Calculated properties

When a Cr atom (in C4CrO4; bonded to 4 C, and to 3 Ru of the surface) of reacted Cr(CO)6 (split into C4CrO4 (on Ru) and 2 × CO (on Ru)) on bare Ru(0001) surface (coverage 0.99 per nm²) is calculated with r2SCAN+rVV10 (remark: other products may be lower), the shortest Cr–C bond length is 1.87 Å, the longest Cr–C bond length is 1.91 Å, the d_min(Cr_ads–Ru_surf) is 2.38 Å, the longest adsorbate–surface Cr–Ru bond is 2.72 Å and the z − z(top heavy atom of the adsorbate-free surface) is 2.1 Å. We ran r2SCAN+rVV10 on a Cr atom (bonded to 6 C, and to 2 Al of the surface) of intact adsorbed Cr(CO)6 on bare RuAl(110) surface (coverage 1.00 per nm²) (remark: at best metastable, as a reacted form is lower) and found that its shortest Cr–C bond length is 1.85 Å, its longest Cr–C bond length is 2.08 Å, its Cr(adsorbate)-Al(surface) bond distance is 2.66 Å and its z − z(top heavy atom of the adsorbate-free surface) is 2.1 Å.